Computed values

At the PW6B95-D3(BJ)//ωB97X-D3(BJ) level, the gas-phase abstraction MoH2(EtCp)2 + NH2 → MoH(EtCp)2 + NH3 (remark: the same calculation in ωB97M-V missed its lab check on activation energies) shows an activation enthalpy ΔH‡ at 298 K for the doublet pathway from isolated reactants of -15.6 kJ mol⁻¹.

At the CCSD(T)//ωB97X-D3(BJ) level, the gas-phase protolysis HfH(CH3O)3 + H2 → HfH2(CH3O)2 + CH3OH (remark: the same calculation in ωB97M-V missed its lab check on activation energies; the saddle lies below the separated products; its basis overbinds saddles with such heavy atoms, so the barrier is probably too low) shows a Δ‡H at 298 K (singlet PES, referenced to separated reactants) of 136.8 kJ mol⁻¹.

According to r2SCAN-D4//ωB97X-D3(BJ), the gas-phase oxidative addition Pt(CH3)2 + PH3 → PtH(CH3)2(PH2) (remark: the same calculation in ωB97M-V missed its lab check on activation energies; a lower saddle may exist; strong spin-orbit coupling is left out) has a transition-state enthalpy relative to the separated reactants at 298 K for the triplet pathway of 88.8 kJ mol⁻¹.

At the ωB97M-V//ωB97X-D3(BJ) level, the gas-phase ligand exchange Cu(P(CH3)3)(acac) + SiH3N(CH3)2 → Cu(N(CH3)2)(P(CH3)3) + SiH3OC(CH3)(CHC(CH3)(O)) (acac: acetylacetonate) (remark: not checked against measurements; the saddle lies below the separated products) shows a Δ‡H at 298 K (singlet PES, referenced to separated reactants) of 30.8 kJ mol⁻¹.